TaNb4VC3 in #156, Si_{C} (next to 3 Nb and 3 V), substitution level 1/12; DFT (LDA); density of states within about 0.4 eV of the Fermi level: 0.575 states/eV per atom